Calculated properties

adsorbate-free Ta(110), Ru atom (in C8H10O2Ru; bonded to 6 C, and to 3 Ta of the surface) of the adsorbed product of the step Ru(dmbd)(CO)3 → Ru(dmbd)(CO)2* + CO* (dmbd = 2,3-dimethylbutadiene), coverage 0.81 per nm²
functional: r²SCAN on r²SCAN+rVV10 geometries
remark: the product may have lower forms
ground-state q<sub>Bader</sub>(Ru): 0.20 e
Bader charge of Ru with the core hole (hole charge included): -0.13 e
adsorbate's uptake of Bader electrons in response to core ionisation (overstates the charge transfer): 1.02

clean (10-10) surface of AlN, Ru atom (bonded to 9 C, and to Al of the surface) of intact adsorbed Ru(EtCp)2, coverage 0.59 per nm²
functional: r²SCAN on r²SCAN+rVV10 geometries
remark: partly dissociated, with a bond stretched by over 18%
ground-state q<sub>Bader</sub>(Ru): 0.11 e
Bader charge of Ru with the core hole (hole charge included): -0.07 e
adsorbate's uptake of Bader electrons in response to core ionisation (overstates the charge transfer): 0.25

niobium disilicide (NbSi<sub>2</sub>) in P6<sub>2</sub>22, ruthenium incorporated on the niobium sublattice (RuNb)
functional: r2SCAN
partial charge on ruthenium from Bader analysis: -0.60 e
Ru site moment, m(Ru): 0 μ_B
V<sub>rel</sub>: -6.1 Å3
minimum Ru-Si distance: 2.57 Å
minimum Ru-Nb distance: 3.26 Å

Ru(0001), with a quarter layer of O in hcp hollows (2×2), surface Ru atom (bonded to 9 Ru, and to F of the adsorbate; 1.2 Å below the adsorbate-free surface's top heavy atom) beside intact adsorbed CH3F, coverage 0.99 per nm²
functional: r²SCAN on r²SCAN+rVV10 geometries
ground-state q<sub>Bader</sub>(Ru): 0.11 e
Bader charge of Ru with the core hole (hole charge included): -0.17 e